{"compound": "Co₂Fe₃Ni₇", "space_group": "Pmm2, No. 25", "method": "EAM (force field)", "lowest zone-centre optic mode frequency (negative when imaginary) [1/cm]": 106.5}
{"compound": "ordered Hg₀.₅Zn₀.₅S", "space_group": "P3m1, No. 156", "method": "Stillinger-Weber (force field)", "atomic volume [Å³ per atom]": 22.3}
{"compound": "AgAuMg₅Zn₅", "space_group": "Pm, No. 6", "system": "-1% biaxial strain in the (010) plane", "method": "PBE", "remark": "doubtful: the average over energy may be far from the value at the Fermi level itself, and can even change the other way", "mean density of states in a window of roughly ±0.4 eV centred on EF [states/eV per atom]": 0.334}
{"compound": "Nb₂S₅", "space_group": "P2/m, No. 10", "system": "at 3 GPa", "method": "rev-vdW-DF2", "mean density of states in a window of roughly ±0.2 eV centred on EF [states/eV per atom]": 0.591}